Computed values

compound & case & functional & remark & result \\
\hline
GaN(10-10) passivated with one NH$_{2}$ group on every outermost Ga and one H atom on every outermost N & band of the scissor of NH2 bonded to Ga (2 modes per cell) at the reacting site after the step N-H* + HfCl4 → N-HfCl3* + HCl, computational cell 1.0 nm² in area & r2SCAN+rVV10 & the product may have lower forms & lowest harmonic frequency in the band 1579 1/cm; harmonic frequency ω of the band's highest-frequency mode 1599 1/cm; harmonic frequency (E ⊥ surface) 1590 1/cm; harmonic IR band position for light polarized parallel to the surface 1595 1/cm \\
clean (0001) surface of ruthenium & band of the C-H stretch of CH bonded to two C and two Ru (2 modes per cell) at the reacting site after the step RuCp2 → C10H9Ru* + H* (RuCp2 dissociates at a C-H bond of a ring), computational cell 1.0 nm² in area & r2SCAN+rVV10 & such values missed their lab check in r2SCAN+rVV10; the product may have lower forms & lowest harmonic frequency in the band 3125 1/cm; harmonic frequency ω of the band's highest-frequency mode 3130 1/cm \\
AlN(10-10) passivated with one OH group on every outermost Al and one H atom on every outermost N & band of the bend of NH bonded to three Al (the 3rd highest in wavenumber of 3 such; 2 modes per cell) at the reacting site after the step O-H* + MoO2Cl2 → O-MoO2Cl* + HCl, computational cell 0.9 nm² in area & r2SCAN+rVV10 & the product may have lower forms & lowest harmonic frequency in the band 867 1/cm; harmonic frequency ω of the band's highest-frequency mode 900 1/cm; harmonic frequency (E ⊥ surface) 886 1/cm; harmonic IR band position for light polarized parallel to the surface 894 1/cm \\
hydroxylated α-Al2O3(0001), with 15.3 bridging OH per nm² & band of the bend of OH bonded to two Al (the highest in wavenumber of 4 such; 4 modes per cell) at the reacting site after the step O-H* + MoF6 → O-MoF5* + HF, 1.4 nm² cell & r2SCAN+rVV10 & such values missed their lab check in r2SCAN+rVV10; the product may have lower forms & lowest harmonic frequency in the band 932 1/cm; harmonic frequency ω of the band's highest-frequency mode 992 1/cm; harmonic frequency (E ⊥ surface) 979 1/cm; harmonic IR band position for light polarized parallel to the surface 962 1/cm \\